Relaxed structures from a DFT study of Bi at the Σ11 (332)[1-10] symmetric tilt grain boundary in bcc Mo

They can include metastable forms and reference structures, such as a clean host or a free molecule. Learned potentials proposed many of the starting structures, and made any amorphous part.

A periodic cell (BiMo151), relaxed in r2SCAN with the first 24 atoms held:
152
Lattice="8.9117 5.225 0 -8.9117 5.225 0 0 0 25.9668" pbc="T T T"
Mo 0 1.098 0.653
Mo -4.456 6.323 0.653
Mo 0 6.323 0.653
Mo 4.456 6.323 0.653
Mo -6.684 4.911 0.96
Mo -2.228 4.911 0.96
Mo 2.228 4.911 0.96
Mo 6.684 4.911 0.96
Mo -4.456 3.46 1.868
Mo 0 3.46 1.868
Mo 4.456 3.46 1.868
Mo 0 8.685 1.868
Mo 0 0.848 24.099
Mo -4.456 6.073 24.099
Mo 0 6.073 24.099
Mo 4.456 6.073 24.099
Mo -2.228 2.299 25.007
Mo 2.228 2.299 25.007
Mo -2.228 7.524 25.007
Mo 2.228 7.524 25.007
Mo -4.456 3.711 25.314
Mo 0 3.711 25.314
Mo 4.456 3.711 25.314
Mo 0 8.936 25.314
Mo -2.229 2.033 2.449
Mo 2.229 2.035 2.458
Mo -2.229 7.259 2.455
Mo 2.228 7.258 2.451
Mo -0.001 0.59 3.145
Mo -4.456 5.814 3.143
Mo 0.003 5.815 3.145
Mo 4.457 5.814 3.147
Mo -6.686 4.407 3.777
Mo -2.224 4.407 3.778
Mo 2.225 4.409 3.78
Mo 6.688 4.409 3.78
Mo -4.454 2.974 4.489
Mo 0 2.976 4.489
Mo 4.458 2.98 4.481
Mo 0.001 8.2 4.488
Mo -2.226 1.56 5.136
Mo 2.224 1.554 5.126
Mo -2.217 6.78 5.126
Mo 2.234 6.784 5.137
Mo 0.01 0.13 5.824
Mo -4.453 5.339 5.794
Mo -0.005 5.355 5.822
Mo 4.459 5.352 5.809
Mo -6.691 3.924 6.475
Mo -2.214 3.926 6.477
Mo 2.224 3.939 6.472
Mo 6.697 3.939 6.474
Mo -4.452 7.739 7.053
Mo -0.005 2.497 7.157
Mo 0.015 7.722 7.156
Mo 4.462 7.706 7.161
Mo -6.681 6.301 7.842
Mo -2.224 6.3 7.841
Mo 2.229 6.315 7.832
Mo 6.69 6.317 7.832
Mo -4.451 4.791 8.432
Mo 0.009 4.876 8.488
Mo 4.462 4.881 8.498
Mo 0.003 10.101 8.487
Mo -2.216 3.435 9.193
Mo 2.152 3.509 9.178
Mo -2.141 8.734 9.178
Mo 2.23 8.659 9.192
Mo -0.01 2.04 9.847
Bi -4.45 7.248 9.8
Mo 0.019 7.265 9.845
Mo 4.461 7.275 9.841
Mo 2.237 5.837 10.542
Mo 6.691 5.836 10.54
Mo -6.755 5.783 10.56
Mo -2.142 5.784 10.559
Mo -4.448 4.411 11.127
Mo 0 4.399 11.134
Mo 0.015 9.622 11.134
Mo 4.463 4.477 11.169
Mo -2.223 2.968 12.01
Mo 2.233 8.188 12.008
Mo 2.193 2.963 12.06
Mo -2.181 8.19 12.056
Mo -0.019 1.538 12.359
Mo 0.031 6.763 12.36
Mo 4.462 6.794 12.351
Mo -4.448 6.741 12.474
Mo 0.01 4.119 13.647
Mo -0.013 9.345 13.648
Mo -4.461 4.123 13.654
Mo 4.454 4.113 13.657
Mo -6.68 5.532 13.949
Mo -2.233 5.529 13.95
Mo 2.238 5.528 13.951
Mo 6.673 5.528 13.951
Mo 0.005 1.746 14.878
Mo -4.459 6.962 14.937
Mo -0.013 6.972 14.878
Mo 4.453 6.972 14.883
Mo -2.229 3.182 15.446
Mo 2.223 8.408 15.447
Mo 2.228 3.184 15.46
Mo -2.232 8.408 15.461
Mo 0.001 4.628 16.148
Mo -0.004 9.853 16.148
Mo -4.457 4.619 16.158
Mo 4.454 4.631 16.153
Mo -6.693 6.035 16.793
Mo -2.226 6.035 16.793
Mo 2.222 6.041 16.783
Mo 6.684 6.04 16.782
Mo -0.001 2.247 17.491
Mo -4.458 7.473 17.511
Mo -0.001 7.471 17.492
Mo 4.455 7.469 17.493
Mo -2.229 3.668 18.138
Mo 2.224 3.67 18.141
Mo -2.23 8.895 18.141
Mo 2.224 8.894 18.139
Mo -4.457 5.096 18.822
Mo 0 5.098 18.816
Mo 4.455 5.101 18.816
Mo -0.002 10.323 18.817
Mo -6.688 6.525 19.491
Mo -2.226 6.524 19.491
Mo 2.226 6.526 19.486
Mo 6.683 6.526 19.487
Mo -4.458 2.727 20.159
Mo -0.002 2.727 20.158
Mo 4.454 2.727 20.159
Mo -0.002 7.951 20.158
Mo -6.686 4.156 20.835
Mo -2.228 4.156 20.836
Mo 2.228 4.157 20.835
Mo 6.683 4.157 20.835
Mo -0.003 0.355 21.483
Mo -4.458 5.579 21.483
Mo -0.001 5.58 21.483
Mo 4.453 5.58 21.482
Mo -2.228 1.787 22.189
Mo 2.228 1.787 22.19
Mo -2.228 7.012 22.19
Mo 2.227 7.012 22.19
Mo -4.458 3.196 22.823
Mo -0.001 3.197 22.823
Mo 4.455 3.196 22.823
Mo -0.001 8.422 22.823
Mo -6.684 4.642 23.519
Mo -2.229 4.642 23.519
Mo 2.228 4.642 23.519
Mo 6.683 4.642 23.519

A slab (BiMo151), relaxed in r2SCAN with the first 24 atoms held:
152
Lattice="8.9117 5.225 0 -8.9117 5.225 0 0 0 37.54" pbc="T T F"
Mo -0.002 0.821 16.909
Mo -4.458 6.046 16.909
Mo -0.002 6.046 16.909
Mo 4.454 6.046 16.909
Mo -2.23 2.281 17.808
Mo 2.226 2.281 17.808
Mo -2.23 7.506 17.808
Mo 2.226 7.506 17.808
Mo -4.458 3.699 18.123
Mo -0.002 3.699 18.123
Mo 4.454 3.699 18.123
Mo -0.002 8.924 18.123
Mo -0.002 1.111 19.419
Mo -4.458 6.336 19.419
Mo -0.002 6.336 19.419
Mo 4.454 6.336 19.419
Mo -6.686 4.928 19.713
Mo -2.23 4.928 19.713
Mo 2.226 4.928 19.713
Mo 6.682 4.928 19.713
Mo -4.458 3.476 20.641
Mo -0.002 3.476 20.641
Mo 4.454 3.476 20.641
Mo -0.002 8.701 20.641
Mo -4.458 4.199 6.487
Mo -0.002 4.199 6.487
Mo 4.453 4.199 6.487
Mo -0.002 9.424 6.487
Mo -6.687 5.541 7.047
Mo -2.231 5.541 7.047
Mo 2.225 5.541 7.047
Mo 6.681 5.541 7.047
Mo -0.002 1.807 7.621
Mo -4.458 7.032 7.621
Mo -0.002 7.032 7.621
Mo 4.454 7.032 7.621
Mo -2.228 3.155 8.18
Mo 2.228 3.155 8.18
Mo -2.228 8.38 8.181
Mo 2.228 8.38 8.18
Mo -4.457 4.622 8.91
Mo -0.001 4.622 8.91
Mo 4.455 4.622 8.91
Mo -0.001 9.847 8.91
Mo -6.685 6.01 9.57
Mo -2.229 6.011 9.57
Mo 2.226 6.01 9.57
Mo 6.682 6.01 9.57
Mo 0 2.244 10.252
Mo -4.456 7.469 10.252
Mo 0 7.469 10.252
Mo 4.456 7.469 10.252
Mo -2.231 3.654 10.927
Mo 2.225 3.654 10.927
Mo -2.231 8.879 10.927
Mo 2.225 8.879 10.927
Mo -4.457 5.084 11.63
Mo -0.001 5.084 11.63
Mo 4.455 5.084 11.63
Mo -0.001 10.309 11.63
Mo -6.686 6.516 12.287
Mo -2.23 6.516 12.287
Mo 2.226 6.516 12.287
Mo 6.681 6.516 12.287
Mo -4.459 2.72 12.956
Mo -0.003 2.72 12.956
Mo 4.453 2.72 12.956
Mo -0.003 7.945 12.956
Mo -6.686 4.139 13.641
Mo -2.23 4.139 13.64
Mo 2.226 4.139 13.641
Mo 6.682 4.139 13.641
Mo -0.003 0.336 14.276
Mo -4.459 5.561 14.276
Mo -0.003 5.561 14.276
Mo 4.453 5.561 14.276
Mo -2.23 1.766 14.979
Mo 2.225 1.766 14.979
Mo -2.23 6.991 14.979
Mo 2.226 6.991 14.979
Mo -4.459 3.174 15.62
Mo -0.003 3.174 15.62
Mo 4.453 3.174 15.62
Mo -0.003 8.399 15.62
Mo -6.686 4.621 16.31
Mo -2.231 4.622 16.31
Mo 2.225 4.622 16.311
Mo 6.681 4.621 16.311
Mo -2.231 2.045 21.227
Mo 2.224 2.044 21.225
Mo -2.23 7.269 21.223
Mo 2.225 7.271 21.227
Mo -0.001 0.599 21.923
Mo -4.46 5.822 21.921
Mo -0.005 5.824 21.923
Mo 4.452 5.825 21.919
Mo -6.686 4.416 22.56
Mo -2.23 4.416 22.56
Mo 2.224 4.415 22.559
Mo 6.683 4.415 22.561
Mo -4.458 2.984 23.266
Mo -0.003 2.985 23.262
Mo 4.453 2.986 23.255
Mo -0.004 8.211 23.262
Mo -2.232 1.562 23.895
Mo 2.232 1.567 23.903
Mo -2.237 6.791 23.902
Mo 2.227 6.787 23.896
Mo 0.002 0.146 24.584
Mo -4.459 5.368 24.59
Mo -0.005 5.37 24.585
Mo 4.453 5.361 24.579
Mo -6.686 3.937 25.249
Mo -2.229 3.939 25.249
Mo 2.226 3.936 25.256
Mo 6.68 3.937 25.257
Mo -0.005 2.507 25.903
Mo -4.456 7.735 25.927
Mo 0 7.733 25.903
Mo 4.456 7.728 25.916
Mo -6.675 6.301 26.63
Mo -2.239 6.302 26.629
Mo 2.229 6.303 26.607
Mo 6.68 6.303 26.605
Mo -4.456 4.884 27.277
Mo -0.011 4.897 27.291
Mo 4.455 4.865 27.311
Mo 0.011 10.121 27.291
Mo -2.228 3.439 27.961
Mo 2.207 3.441 27.965
Mo -2.207 8.667 27.965
Mo 2.226 8.662 27.96
Mo -0.011 2.044 28.611
Mo 4.457 7.232 28.62
Mo -4.457 7.258 28.615
Mo 0.007 7.268 28.612
Mo 2.231 5.808 29.345
Mo 6.678 5.806 29.343
Mo -6.633 5.835 29.385
Mo -2.28 5.833 29.385
Mo -4.458 4.396 29.882
Mo 4.456 4.419 29.941
Mo -0.02 4.489 29.909
Mo 0.016 9.714 29.911
Mo -2.218 2.965 30.485
Mo 2.11 3.014 30.466
Mo -2.113 8.238 30.468
Mo 2.215 8.191 30.482
Mo -0.041 1.647 31.05
Mo 4.454 6.828 31.039
Mo 0.029 6.874 31.05
Bi -4.459 6.822 31.591

A slab (BiMo152), relaxed in r2SCAN with the first 24 atoms held:
153
Lattice="8.9117 5.225 0 -8.9117 5.225 0 0 0 37.54" pbc="T T F"
Mo -0.002 0.821 16.909
Mo -4.458 6.046 16.909
Mo -0.002 6.046 16.909
Mo 4.454 6.046 16.909
Mo -2.23 2.281 17.808
Mo 2.226 2.281 17.808
Mo -2.23 7.506 17.808
Mo 2.226 7.506 17.808
Mo -4.458 3.699 18.123
Mo -0.002 3.699 18.123
Mo 4.454 3.699 18.123
Mo -0.002 8.924 18.123
Mo -0.002 1.111 19.419
Mo -4.458 6.336 19.419
Mo -0.002 6.336 19.419
Mo 4.454 6.336 19.419
Mo -6.686 4.928 19.713
Mo -2.23 4.928 19.713
Mo 2.226 4.928 19.713
Mo 6.682 4.928 19.713
Mo -4.458 3.476 20.641
Mo -0.002 3.476 20.641
Mo 4.454 3.476 20.641
Mo -0.002 8.701 20.641
Mo -4.458 4.2 6.486
Mo -0.002 4.2 6.486
Mo 4.454 4.2 6.486
Mo -0.002 9.425 6.487
Mo -6.687 5.541 7.046
Mo -2.231 5.541 7.046
Mo 2.225 5.541 7.046
Mo 6.681 5.541 7.046
Mo -0.002 1.808 7.62
Mo -4.458 7.033 7.62
Mo -0.002 7.033 7.62
Mo 4.454 7.033 7.62
Mo -2.228 3.155 8.18
Mo 2.228 3.155 8.18
Mo -2.228 8.38 8.18
Mo 2.228 8.38 8.18
Mo -4.457 4.622 8.91
Mo -0.001 4.622 8.91
Mo 4.455 4.622 8.91
Mo -0.001 9.847 8.91
Mo -6.685 6.011 9.569
Mo -2.229 6.011 9.569
Mo 2.226 6.011 9.569
Mo 6.682 6.011 9.569
Mo 0 2.244 10.251
Mo -4.456 7.469 10.252
Mo 0 7.469 10.251
Mo 4.455 7.47 10.251
Mo -2.231 3.655 10.927
Mo 2.225 3.655 10.927
Mo -2.231 8.88 10.927
Mo 2.225 8.88 10.927
Mo -4.457 5.084 11.63
Mo -0.001 5.084 11.63
Mo 4.455 5.084 11.63
Mo -0.001 10.309 11.63
Mo -6.686 6.516 12.287
Mo -2.23 6.516 12.287
Mo 2.225 6.516 12.287
Mo 6.681 6.516 12.287
Mo -4.459 2.72 12.956
Mo -0.003 2.72 12.956
Mo 4.453 2.72 12.956
Mo -0.003 7.945 12.956
Mo -6.686 4.139 13.64
Mo -2.23 4.139 13.64
Mo 2.226 4.139 13.64
Mo 6.682 4.139 13.64
Mo -0.003 0.336 14.276
Mo -4.459 5.561 14.276
Mo -0.003 5.561 14.276
Mo 4.453 5.561 14.276
Mo -2.23 1.766 14.979
Mo 2.225 1.766 14.979
Mo -2.23 6.991 14.979
Mo 2.225 6.991 14.979
Mo -4.459 3.174 15.62
Mo -0.003 3.174 15.619
Mo 4.453 3.174 15.62
Mo -0.003 8.399 15.62
Mo -6.687 4.622 16.31
Mo -2.231 4.621 16.31
Mo 2.225 4.621 16.31
Mo 6.681 4.621 16.31
Mo -2.231 2.045 21.228
Mo 2.225 2.045 21.228
Mo -2.232 7.271 21.228
Mo 2.225 7.271 21.227
Mo -0.003 0.599 21.92
Mo -4.46 5.824 21.921
Mo -0.003 5.823 21.918
Mo 4.454 5.824 21.921
Mo -6.687 4.416 22.561
Mo -2.23 4.416 22.56
Mo 2.224 4.416 22.56
Mo 6.682 4.417 22.56
Mo -4.461 2.986 23.264
Mo -0.003 2.986 23.266
Mo 4.454 2.986 23.263
Mo -0.004 8.21 23.263
Mo -2.229 1.563 23.899
Mo 2.225 1.564 23.899
Mo -2.228 6.79 23.897
Mo 2.224 6.789 23.897
Mo -0.003 0.143 24.586
Mo -4.461 5.369 24.583
Mo -0.003 5.369 24.586
Mo 4.455 5.369 24.583
Mo -6.687 3.941 25.255
Mo -2.239 3.935 25.253
Mo 2.233 3.934 25.253
Mo 6.682 3.941 25.255
Mo -0.001 2.506 25.911
Mo -4.458 7.733 25.911
Mo -0.002 7.741 25.919
Mo 4.455 7.731 25.91
Mo -6.686 6.305 26.621
Mo -2.239 6.305 26.61
Mo 2.234 6.305 26.61
Mo 6.681 6.305 26.621
Mo -0.001 4.898 27.24
Mo -4.463 4.89 27.29
Mo 4.461 4.89 27.29
Mo 0 10.119 27.295
Mo -2.229 3.436 27.972
Mo 2.226 3.437 27.971
Mo -2.231 8.66 27.974
Mo 2.228 8.66 27.972
Mo -0.001 2.038 28.622
Mo -4.47 7.27 28.638
Mo -0.001 7.262 28.616
Mo 4.468 7.269 28.639
Mo -2.235 5.82 29.305
Mo 2.234 5.82 29.305
Mo -6.688 5.816 29.38
Mo 6.688 5.817 29.379
Mo -4.441 4.455 29.922
Mo -0.001 4.474 29.868
Mo 4.437 4.456 29.923
Mo -0.001 9.642 29.922
Mo -2.212 8.162 30.494
Mo 2.207 8.163 30.494
Mo -2.236 2.974 30.559
Mo 2.233 2.976 30.559
Mo -0.003 1.599 31.048
Mo -0.004 6.745 31.094
Mo -4.453 6.837 31.062
Mo 4.446 6.836 31.063
Bi 0.007 4.042 32.645

A slab (BiMo151), relaxed in r2SCAN with the first 24 atoms held:
152
Lattice="8.9117 5.225 0 -8.9117 5.225 0 0 0 37.54" pbc="T T F"
Mo -0.002 0.821 16.909
Mo -4.458 6.046 16.909
Mo -0.002 6.046 16.909
Mo 4.454 6.046 16.909
Mo -2.23 2.281 17.808
Mo 2.226 2.281 17.808
Mo -2.23 7.506 17.808
Mo 2.226 7.506 17.808
Mo -4.458 3.699 18.123
Mo -0.002 3.699 18.123
Mo 4.454 3.699 18.123
Mo -0.002 8.924 18.123
Mo -0.002 1.111 19.419
Mo -4.458 6.336 19.419
Mo -0.002 6.336 19.419
Mo 4.454 6.336 19.419
Mo -6.686 4.928 19.713
Mo -2.23 4.928 19.713
Mo 2.226 4.928 19.713
Mo 6.682 4.928 19.713
Mo -4.458 3.476 20.641
Mo -0.002 3.476 20.641
Mo 4.454 3.476 20.641
Mo -0.002 8.701 20.641
Mo -4.458 4.197 6.487
Mo -0.002 4.197 6.487
Mo 4.454 4.197 6.487
Mo -0.002 9.422 6.487
Mo -6.687 5.539 7.046
Mo -2.231 5.539 7.046
Mo 2.225 5.539 7.046
Mo 6.681 5.539 7.046
Mo -0.002 1.805 7.62
Mo -4.458 7.03 7.62
Mo -0.002 7.03 7.62
Mo 4.454 7.03 7.62
Mo -2.228 3.153 8.18
Mo 2.228 3.153 8.18
Mo -2.228 8.378 8.18
Mo 2.228 8.378 8.18
Mo -4.457 4.62 8.91
Mo -0.001 4.62 8.91
Mo 4.455 4.62 8.91
Mo -0.001 9.845 8.91
Mo -6.685 6.009 9.569
Mo -2.23 6.008 9.569
Mo 2.226 6.009 9.569
Mo 6.682 6.009 9.569
Mo 0 2.242 10.252
Mo -4.456 7.467 10.252
Mo 0 7.467 10.252
Mo 4.455 7.467 10.252
Mo -2.231 3.653 10.927
Mo 2.225 3.653 10.927
Mo -2.231 8.877 10.927
Mo 2.225 8.877 10.927
Mo -4.457 5.083 11.63
Mo -0.001 5.083 11.63
Mo 4.455 5.083 11.63
Mo -0.001 10.308 11.63
Mo -6.687 6.514 12.287
Mo -2.231 6.515 12.287
Mo 2.225 6.514 12.287
Mo 6.681 6.514 12.287
Mo -4.459 2.719 12.956
Mo -0.003 2.719 12.956
Mo 4.453 2.719 12.956
Mo -0.003 7.943 12.956
Mo -6.686 4.138 13.64
Mo -2.23 4.138 13.64
Mo 2.226 4.138 13.64
Mo 6.682 4.138 13.64
Mo -0.003 0.334 14.276
Mo -4.459 5.559 14.276
Mo -0.003 5.559 14.276
Mo 4.453 5.559 14.276
Mo -2.23 1.765 14.98
Mo 2.225 1.765 14.98
Mo -2.23 6.99 14.979
Mo 2.226 6.99 14.979
Mo -4.459 3.173 15.62
Mo -0.003 3.173 15.62
Mo 4.453 3.173 15.619
Mo -0.003 8.398 15.619
Mo -6.687 4.62 16.311
Mo -2.231 4.621 16.311
Mo 2.225 4.62 16.311
Mo 6.681 4.621 16.312
Mo -2.231 2.048 21.223
Mo 2.225 2.048 21.23
Mo -2.231 7.27 21.227
Mo 2.224 7.273 21.232
Mo -0.003 0.6 21.92
Mo -4.458 5.825 21.921
Mo -0.003 5.825 21.921
Mo 4.453 5.825 21.92
Mo -6.687 4.418 22.558
Mo -2.23 4.417 22.562
Mo 2.226 4.417 22.56
Mo 6.682 4.419 22.553
Mo -4.456 2.986 23.265
Mo -0.006 2.986 23.265
Mo 4.462 2.992 23.271
Mo -0.012 8.217 23.271
Mo -2.23 1.56 23.901
Mo 2.224 1.568 23.897
Mo -2.23 6.793 23.902
Mo 2.229 6.793 23.898
Mo -0.003 0.146 24.586
Mo -4.461 5.372 24.58
Mo -0.001 5.371 24.582
Mo 4.455 5.37 24.587
Mo -6.684 3.943 25.249
Mo 2.221 3.944 25.249
Mo -2.231 3.949 25.26
Mo 6.681 3.938 25.286
Mo -0.009 2.513 25.913
Mo -4.462 7.732 25.904
Mo 0.004 7.733 25.904
Mo 4.462 7.739 25.915
Mo -6.684 6.307 26.61
Mo -2.232 6.312 26.606
Mo 2.224 6.308 26.609
Mo 6.682 6.309 26.622
Mo -4.453 4.893 27.293
Mo -0.004 4.894 27.293
Mo 4.448 4.892 27.286
Mo 0.005 10.116 27.287
Mo -2.23 8.676 27.95
Mo 2.215 3.439 27.962
Mo -2.229 3.453 27.976
Mo 2.239 8.663 27.963
Mo -0.014 2.038 28.623
Mo -4.435 7.279 28.607
Mo -0.025 7.279 28.605
Mo 4.468 7.263 28.623
Mo -6.664 5.824 29.346
Mo 2.207 5.824 29.347
Mo 6.683 5.789 29.339
Mo -2.229 5.818 29.396
Mo 4.402 4.434 29.906
Mo -4.468 4.474 29.934
Mo 0.007 4.475 29.934
Mo 0.052 9.662 29.91
Mo -2.232 2.99 30.503
Mo 2.204 2.955 30.49
Mo 2.249 8.177 30.489
Mo -0.026 1.635 31.04
Mo -4.496 6.865 31.016
Mo 0.032 6.864 31.015
Mo 4.481 6.864 31.041
Bi -2.23 8.645 31.343
